Simulation summary

1. (11-20)-oriented rhombohedral CaSiGe surface (space group R3m, rhombohedral), 11.7 Å thin film: LDA vacuum work function 3.32 eV
2. rhombohedral CoNiSi₄ (space group R-3m, rhombohedral): LDA ΔHf -0.49 eV atom⁻¹
3. tetragonal WMoO₆ (space group P4mm, tetragonal), Nb incorporated on the Mo sublattice, site fraction 1/4: PBE energy of substitution -0.88 eV
4. monoclinic InAlO₃ (space group C2/m, monoclinic): PBEsol a-axis length 12.84 Å, b lattice parameter 3.172 Å, lattice parameter c 5.925 Å
5. (010)-oriented orthorhombic LiInF₄ surface (space group Pbcn, orthorhombic), 11.7 Å thin film: PBEsol valence band maximum below the vacuum level 9.31 eV
6. (110)-oriented orthorhombic MnCoPd₂ surface (space group Pmmm, orthorhombic), 4.4 Å thin film: PBE average nearest-neighbor distance 2.552 Å, film thickness (nucleus to nucleus) 2.328 Å, shortest nearest-neighbor distance 2.418 Å
7. NbCrAlC (space group P-6m2), (11-20) surface, 6.0 Å film: PBEsol net spin moment 0.27 μB/atom
8. (110)-oriented tetragonal Sc₄InN₅ surface (space group I4/mmm, tetragonal), 9.1 Å thin film: HSE03 electron affinity 2.45 eV
9. (100)-oriented orthorhombic La₄N₂S₃ surface (space group Pnnm, orthorhombic), 10.2 Å thin film: PBE average nearest-neighbor distance 2.529 Å, shortest nearest-neighbor distance 2.277 Å
10. monoclinic In₃AlO₆ (space group Cm, monoclinic): PBE calculated band gap Eg 0.95 eV
11. rhombohedral Pb₂SSe (space group R-3m, rhombohedral), Bi incorporated on the Pb sublattice, in-plane biaxial strain of +1.5%, (0001) orientation (pseudocubic {111}), 1-in-14 substitution: SCAN (remark: doubtful) energy of substitution 0.95 eV
12. (110)-oriented tetragonal NiRu surface (space group P4/mmm, tetragonal), 10.9 Å thin film: PBEsol vacuum work function 5.02 eV